O_i point defect near the SiO2-on-Si3N4 interface, 1.9 Å from interface 1 in a-SiO2, bonded to 2 Si for q = +2 and to 2 Si for q = -2 by hybrid DFT (HSE06) (remark: one site in one model; includes a wider rearrangement of the stack; the defect moves or rebonds away from this site; this method missed its lab check) → 0/-2 CTL referenced to the VBM of amorphous Si3N4 2.34 eV, Ec − E(0/-2), amorphous Si3N4 2.11 eV, 0/-2 CTL referenced to the VBM of amorphous SiO2 4.75 eV, Ec − E(0/-2), amorphous SiO2 2.73 eV